DFT results

When La3Sn4 (P21/m) is calculated with LDA, the density of electronic states g(E) within roughly 0.4 eV on either side of the Fermi level is 0.533 states/eV per atom. When a neutral Ti monovacancy in TiTa3C4 (No. 221) (32-atom supercell) is calculated with PBE, the density of electronic states g(E) within roughly 0.4 eV on either side of the Fermi level is 0.272 states/eV per atom. When SnAs (No. 139) is calculated with PBEsol+D3, the density of electronic states g(E) within roughly 0.4 eV on either side of the Fermi level is 0.391 states/eV per atom. When ordered W0.5Mo0.5Ge0.75Si1.25 (No. 6) is calculated with PBEsol, the density of electronic states g(E) within roughly 0.4 eV on either side of the Fermi level is 0.171 states/eV per atom. We ran PBEsol on Pt-site Ir (next to 3 Co and 9 Pt) in Cu2Pt3Co (No. 156) (with 16.7% iridium) and found that its density of electronic states g(E) within roughly 0.4 eV on either side of the Fermi level is 0.842 states/eV per atom, its spin polarization near the Fermi level is -23.73 %, its net spin magnetisation per cell is 4.044 μB and its highest spin magnetic moment among all atomic sites is 1.829 μB. When Sn-site Ge (site 1 of 2) in SnCuNi2 (No. 38) (on 1 of 8 sublattice sites) is calculated with r²SCAN, the density of electronic states g(E) within roughly 0.4 eV on either side of the Fermi level is 0.581 states/eV per atom. We ran r²SCAN on the neutral B interstitial in TaN (No. 187) (36-atom simulation cell, -2.4% equibiaxial strain parallel to (0001)) and found that its density of electronic states g(E) within roughly 0.4 eV on either side of the Fermi level is 0.199 states/eV per atom. We ran PBEsol on Ag-site Zn (site 1 of 2) in orthorhombic SnAg3 (with 16.7% zinc) and found that its density of electronic states g(E) within roughly 0.4 eV on either side of the Fermi level is 0.262 states/eV per atom. When a neutral C monovacancy (site 2 of 2) in Zr4C3N (No. 166) (32-atom supercell) is calculated with PBEsol, the density of electronic states g(E) within roughly 0.4 eV on either side of the Fermi level is 0.239 states/eV per atom. We ran PBEsol on B1 HfN and found that its density of electronic states g(E) within roughly 0.4 eV on either side of the Fermi level is 0.305 states/eV per atom. We ran PBE on a neutral Cu monovacancy in CuO (No. 131) (32-atom supercell) and found that its density of electronic states g(E) within roughly 0.4 eV on either side of the Fermi level is 0.547 states/eV per atom. When a neutral Nb-on-W antisite defect in Al12W2NbTi (No. 139) (32-atom supercell) is calculated with r²SCAN, the density of electronic states g(E) within roughly 0.4 eV on either side of the Fermi level is 0.213 states/eV per atom. We ran optB88-vdW on ZrTiSi4 (F222) and found that its density of electronic states g(E) within roughly 0.4 eV on either side of the Fermi level is 0.375 states/eV per atom. When a neutral Te monovacancy (next to 3 Ge and 3 Te) in GeSb2Te4 (No. 166) (28-atom supercell) is calculated with PBE, the density of electronic states g(E) within roughly 0.4 eV on either side of the Fermi level is 0.511 states/eV per atom. When AlTi3C2 MAX phase is calculated with PBE, the density of electronic states g(E) within roughly 0.4 eV on either side of the Fermi level is 0.330 states/eV per atom. When Cu-site Ga in SnCuO2 (No. 99) (with 25% gallium) is calculated with r²SCAN, the density of electronic states g(E) within roughly 0.4 eV on either side of the Fermi level is 0.170 states/eV per atom.